Calculated properties

compound & symmetry & system & functional & remark & result \\
\hline
Bi4Ba10O3 & I4/mmm & lead on the bismuth site (9-fold site), 1 in every 8 substituted & r²SCAN+SOC & - & DOS near E_F (about ±0.4 eV) 0.437 states/eV per atom \\
Zn5AuSr2 & P21/m & platinum on the gold site, 1 in every 4 substituted & PBEsol & - & DOS near E_F (about ±0.4 eV) 0.506 states/eV per atom \\
RuCr2 & Fd-3m & neutral ruthenium-site vacancy, 24-site supercell & r²SCAN & - & DOS near E_F (about ±0.4 eV) 0.830 states/eV per atom \\
LaYRu2Zn & Cm & Hf substituting for Y, 1 in 6 & r²SCAN+SOC & - & DOS near E_F (about ±0.4 eV) 0.707 states/eV per atom \\
Hf5Ga & Cmmm & - & optB88-vdW & - & DOS near E_F (about ±0.4 eV) 1.027 states/eV per atom \\
InAu2PdCo & P3m1 & silver on the indium site, 1 in every 6 substituted & HSE06 & - & DOS near E_F (about ±0.4 eV) 0.343 states/eV per atom; total magnetic moment per cell 0.043 μ_B; largest local spin magnetic moment μ_spin 2.158 μ_B \\
ZnZr8N4 & P-1 & - & r²SCAN & - & DOS near E_F (about ±0.4 eV) 0.540 states/eV per atom \\
Ni4LaSi & Cmmm & neutral lanthanum-site vacancy, 36-site supercell & HSE12 & - & DOS near E_F (about ±0.4 eV) 0.330 states/eV per atom \\
Al5Mo & P6322 & copper on the molybdenum site, 1 in every 8 substituted & HSE06 & - & DOS near E_F (about ±0.4 eV) 0.184 states/eV per atom \\
Sn4S4Se3Te & Pm & neutral S vacancy (site 4 of 4), 24-atom cell & rev-vdW-DF2 & - & DOS near E_F (about ±0.4 eV) 0.149 states/eV per atom \\
SnSi4C3Ge2 & P3m1 & neutral Si-on-Ge antisite (site 2 of 2), 30-atom cell & rev-vdW-DF2 & - & DOS near E_F (about ±0.4 eV) 0.142 states/eV per atom \\
MoTiB4 & P6/mmm & - & HSEsol & - & DOS near E_F (about ±0.4 eV) 0.275 states/eV per atom \\
potassium hexabromoosmate(IV) & Fm-3m & - & r²SCAN & - & DOS near E_F (about ±0.4 eV) 0.400 states/eV per atom; spin polarisation near the Fermi level -99.37 %; largest local spin magnetic moment μ_spin 1.519 μ_B \\
Sr2Au4ZnSi3 & C222 & Sn substituting for Si (5-fold site), 1 in 9 & r²SCAN & - & DOS near E_F (about ±0.4 eV) 0.364 states/eV per atom \\
Ir3Rh5 & Pmm2 & neutral Rh vacancy (site 2 of 4), 32-atom cell & HSEsol & - & DOS near E_F (about ±0.4 eV) 0.851 states/eV per atom \\
CrWB & Immm & neutral antisite tungsten on the chromium sublattice, 30-site supercell & PBEsol & - & DOS near E_F (about ±0.4 eV) 0.500 states/eV per atom \\
Ga2Co3Y & P6/mmm & zirconium on the yttrium site (6-fold site), 1 in every 6 substituted & WC & - & DOS near E_F (about ±0.4 eV) 0.996 states/eV per atom; spin polarisation near the Fermi level -41.06 %; total magnetic moment per cell 11.19 μ_B; largest local spin magnetic moment μ_spin 1.331 μ_B \\
Ni2Fe2Mn & R-3m & ruthenium on the iron site, 1 in every 14 substituted & PBEsol & - & DOS near E_F (about ±0.4 eV) 1.410 states/eV per atom; spin polarisation near the Fermi level -0.43 %; largest local spin magnetic moment μ_spin 2.400 μ_B \\
Co7Zr4Ge6 & Im-3m & - & LDA & - & DOS near E_F (about ±0.4 eV) 0.571 states/eV per atom \\
TiMo3S7Se & Pm & neutral S vacancy (site 3 of 7), 24-atom cell & r²SCAN & - & DOS near E_F (about ±0.4 eV) 0.209 states/eV per atom \\
Co2NbTiSi2 & Cm & - & r²SCAN & - & DOS near E_F (about ±0.4 eV) 0.573 states/eV per atom; excess enthalpy over a mechanical mixture of R-3m NbCoSi and R-3m TiCoSi -2.758 meV atom⁻¹ \\
Ti2WC2Si & P3m1 & neutral antisite silicon on the tungsten sublattice (3-fold site), 48-site supercell & r²SCAN+D3(BJ)+SOC & - & DOS near E_F (about ±0.4 eV) 0.347 states/eV per atom \\
MgRh2NiC & P4/mmm & Ru substituting for Rh, 1 in 12 & HSE06 & - & DOS near E_F (about ±0.4 eV) 0.305 states/eV per atom \\
LaY2Pd9 & P4/mmm & neutral Pd vacancy (site 1 of 4), 24-atom cell & HISS & - & DOS near E_F (about ±0.4 eV) 0.225 states/eV per atom \\
Al2W3Ti3C4 & P3m1 & neutral tungsten-site vacancy (site 2 of 3), 48-site supercell & PBEsol & - & DOS near E_F (about ±0.4 eV) 0.408 states/eV per atom \\
A15 tungsten & - & - & LDA & - & DOS near E_F (about ±0.4 eV) 0.422 states/eV per atom \\
Cu2AgSrSb2 & P-3m1 & hafnium on the strontium site, 1 in every 4 substituted & vdW-DF-cx & - & DOS near E_F (about ±0.4 eV) 0.295 states/eV per atom \\
MnCr2V & I4/mmm & cadmium on the manganese site, 1 in every 8 substituted & HSE06 & - & DOS near E_F (about ±0.4 eV) 0.397 states/eV per atom \\
PbRhSc3Y3Si & P-6 & - & PBEsol & doubtful: the average over energy may be far from the value at the Fermi level itself, and can even change the other way & DOS near E_F (about ±0.4 eV) 1.106 states/eV per atom \\
Ge5Si2C & Pm & - & LDA & - & DOS near E_F (about ±0.4 eV) 0.105 states/eV per atom \\
Co8FeHf3 & R3m & neutral hafnium-site vacancy (next to 12 Co, 1 Fe and 3 Hf), 36-site supercell & TM & - & DOS near E_F (about ±0.4 eV) 1.057 states/eV per atom; spin polarisation near the Fermi level -47.72 %; total magnetic moment per cell 35.09 μ_B; largest local spin magnetic moment μ_spin 2.925 μ_B \\
ZrPdAs & P31m & neutral As-on-Pd antisite, 27-atom cell & PBEsol & - & DOS near E_F (about ±0.4 eV) 0.522 states/eV per atom \\